Ta<sub>3</sub>CdN [Cmcm]
functional: MACE-MPA-0 (machine-learned potential)
heat of formation: -0.32 eV/atom